Simulation summary

Crystal & Space group & Case & Method & Remark & Result & measured \\
\hline
InAlS$_{2}$ & Pnma, no. 62 & - & LAK & doubtful: it includes the strain energy of another functional's geometry & ΔH$_{f}$ -1.0 eV/atom & - \\
Sc$_{4}$CSeS$_{2}$ & I4/mmm, no. 139 & - & BEEF-vdW & - & DOS near E$_{F}$ (about ±0.4 eV) 0.398 states/eV per atom & - \\
Ca$_{4}$Ga$_{2}$N & I4$_{1}$/amd, no. 141 & - & r2SCAN & - & single-crystal elastic constant C33 76.81 GPa; single-crystal elastic constant C44 33.93 GPa; ν$_{H}$ 0.216; aggregate compressional wave velocity V$_{P}$ 5.444 km/s; transverse wave speed c$_{T}$ in a polycrystalline solid 3.275 km/s; Debye temperature Θ$_{D}$ from the average sound velocity 379.5 K & - \\
KIBr$_{2}$ & R$\bar{3}$m, no. 166 & - & PBEsol & doubtful & hole effective mass (harmonic mean over directions) 1.836 m_0 & - \\
MgY2Te4 & C2/m & - & PBEsol & - & hole effective mass (harmonic mean over directions) 0.319 m_0; modulus of rigidity (Hill average) 20.79 GPa; aggregate Young's modulus Y (VRH) 52.43 GPa; ν$_{H}$ 0.261; aggregate compressional wave velocity V$_{P}$ 3.439 km/s & - \\
Ca$_{4}$Mg$_{3}$H$_{14}$ & P31m, no. 157 & - & r2SCAN & - & lattice parameter a 6.206 angstrom; cell parameter along the c axis 6.862 angstrom & - \\
WRh$_{5}$ (10$\bar{1}$0) surface & P$\bar{6}$2m, no. 189 & film thickness 12.2 Å & r2SCAN & - & DOS near E$_{F}$ (about ±0.2 eV) 1.230 states/eV per atom & - \\
SbP$_{3}$ & R3, no. 146 & - & HSE06 & - & lattice parameter a 8.407 angstrom; cell parameter along the c axis 4.441 angstrom; density 3.934 g/cm^3; average nearest-neighbor distance ⟨d$_{NN}$⟩ 2.309 angstrom; mean interatomic distance between antimony and its 3 nearest neighbouring atoms 2.592 angstrom & - \\
Zr$_{3}$MoAl$_{2}$N$_{2}$ (11$\bar{2}$0) surface & P3m1, no. 156 & film thickness 6.4 Å & PET-OMat-S (machine-learned potential) & - & specific surface energy 1.7 J/m^2 & - \\
La3YAu4Ge4 & C2/m & - & PET-OMAD-S (machine-learned potential) & - & transverse wave speed c$_{T}$ in a polycrystalline solid 1.987 km/s; Debye temperature Θ$_{D}$ from the average sound velocity 234.1 K & - \\
Cs$_{2}$PdBi$_{2}$ & Cmcm, no. 63 & - & r²SCAN+D3(BJ) & - & theoretical minimum direct energy gap 1.013 eV & - \\
InAl$_{3}$As$_{3}$Sb (010) surface & Cm, no. 8 & film thickness 8.3 Å & PBEsol & - & E$_{vac}$ − E$_{CBM}$ 4.2 eV & - \\
K$_{3}$In$_{2}$Br$_{5}$ & I4/mmm, no. 139 & - & PET-OMat-S (machine-learned potential) & without LO-TO splitting & highest phonon wavenumber at q = 0 (without LO–TO splitting) 127 1/cm & - \\
Sr$_{3}$Al$_{2}$Ge$_{2}$ & - & slab cut parallel to the (010) plane, around 7 angstroms thick, outermost aluminum swapped out for gallium & HSE06 & doubtful: this k-mesh is coarse for a metal & workfunction 3.3 eV & - \\
Cd$_{2}$GeSiP$_{4}$ & I$\bar{4}$, no. 82 & - & DSH & doubtful: the step to a band edge, which was taken from another method's bands, may not hold here & theoretical maximum gap around the Fermi energy 2.063 eV; theoretical energy gap between occupied and unoccupied states 2.063 eV & - \\
RuPt$_{14}$Pd & P4/mmm, no. 123 & $\mathrm{V_{Pt}}^{0}$ (site 1 of 5), 32-atom host supercell & HSE06 & - & DOS near E$_{F}$ (about ±0.4 eV) 1.028 states/eV per atom & - \\
MnPt$_{4}$Fe$_{2}$Co$_{3}$ & P2/m, no. 10 & - & PBEsol & - & density 14.42 g/cm^3; average nearest-neighbor distance ⟨d$_{NN}$⟩ 2.596 angstrom; lattice parameter a 5.870 angstrom; b lattice parameter 3.700 angstrom; cell parameter along the c axis 5.959 angstrom; lattice angle β of the conventional cell 90.70 deg & - \\
β-UCdO$_{4}$ & - & $\mathrm{V_{U}}^{0}$, pure-element reservoirs, 24-atom supercell & PBEsol & - & E$_{form}$ 20.1 eV & - \\
Ti2NbZn3 & P4/mmm & V substituting for Ti, 1 in 8 & PBEsol & - & DOS near E$_{F}$ (about ±0.4 eV) 0.842 states/eV per atom; spin polarization around the Fermi energy -1.69 %; total spin magnetic moment of the cell 0.839 Bohr magnetons; largest atomic spin magnetic moment 0.195 Bohr magnetons & - \\
TiCuSb & I4/mmm & - & PBEsol & - & DOS near E$_{F}$ (about ±0.2 eV) 0.551 states/eV per atom; modulus of rigidity (Hill average) 50.74 GPa; aggregate Young's modulus Y (VRH) 133.7 GPa; single-crystal elastic constant C11 185.4 GPa; single-crystal elastic constant C12 99.63 GPa; single-crystal elastic constant C13 79.41 GPa & - \\
BaIn2Ga2 & I4/mmm & (100) surface, 7.1 Å film & MS-B86bl & - & workfunction 3.6 eV & - \\
La5Ag3 & P4/mmm & Sr substituting for La (next to 8 Ag and 6 La), 1 in 20 & HSE06 & - & DOS near E$_{F}$ (about ±0.4 eV) 0.951 states/eV per atom & - \\
MgPd$_{2}$ (001) surface & Pnma, no. 62 & film thickness 12.2 Å & r²SCAN+SOC & doubtful & DOS near E$_{F}$ (about ±0.2 eV) 0.448 states/eV per atom & - \\
Al (001) surface & P4$_{1}$32, no. 213 & film thickness 5.2 Å & r2SCAN & - & workfunction 4.3 eV & Al (fcc, Fm-3m): work function = 4.41 eV ((001) face) \\